Within DFT (PBEsol), a (100) slab of AlGa2LaMg in No. 119 (10.8 Å slab) (remark: doubtful) is found to have a density of states within about 0.2 eV of the Fermi energy of 0.426 states/eV per atom. MgZr3Co2 in P4/mmm was studied in HSE06 hybrid DFT, where its density of states within about 0.2 eV of the Fermi energy equals 0.524 states/eV per atom, its electron spin polarization in an energy window around E_F equals 6.86 % and its largest on-site spin moment equals 1.680 μB. Within DFT (PBEsol), a (110) slab of InMnTi2 in No. 123 (4.3 Å slab) is found to have a density of states within about 0.2 eV of the Fermi energy of 1.000 states/eV per atom. A (110) slab of Co3Ni2Pd in No. 123 (5.3 Å slab) was studied in r2SCAN meta-GGA, where its density of states within about 0.2 eV of the Fermi energy equals 0.991 states/eV per atom, its electron spin polarization in an energy window around E_F equals -71.99 % and its largest on-site spin moment equals 2.212 μB. Within HISS, a (110) slab of Fe5Ga in No. 12 (10.4 Å slab) is found to have a density of states within about 0.2 eV of the Fermi energy of 0.267 states/eV per atom, an electron spin polarization in an energy window around E_F of 2.24 % and a largest on-site spin moment of 3.157 μB. A (11-20) slab of Al5Ga in No. 187 (4.3 Å slab) was studied in HSE06 hybrid DFT (remark: doubtful), where its density of states within about 0.2 eV of the Fermi energy equals 0.351 states/eV per atom. A (101) slab of Hf4PSi in No. 124 (10.1 Å slab) was studied in HSE06 hybrid DFT, where its density of states within about 0.2 eV of the Fermi energy equals 0.404 states/eV per atom. Within r2SCAN+SOC, the (11-20) surface of Ca2LaAg2Ge2 in R-3m (4.6 Å film) is found to have a density of states within about 0.2 eV of the Fermi energy of 0.601 states/eV per atom. Within HSE06 hybrid DFT, a (11-20) slab of ordered Hf0.5Zr0.5NbN2 in No. 156 (7.6 Å slab) is found to have a density of states within about 0.2 eV of the Fermi energy of 0.324 states/eV per atom. Within vdW-DF3-opt1, C2InSSc4 in No. 187 is found to have a density of states within about 0.2 eV of the Fermi energy of 0.375 states/eV per atom. Within DFT (PBEsol), Sc3NiZn2 in Cmmm is found to have a density of states within about 0.2 eV of the Fermi energy of 0.717 states/eV per atom, a polycrystalline shear modulus in the Voigt-Reuss-Hill approximation of 43.77 GPa, a Young's modulus E in the Hill approximation of 113.5 GPa, a ν (Hill average) of 0.297, a polycrystalline P-wave velocity of 5.356 km/s and an isotropic aggregate V_S of 2.880 km/s. Within rVV10, CaGaPt2Sn in No. 129 is found to have a density of states within about 0.2 eV of the Fermi energy of 0.570 states/eV per atom.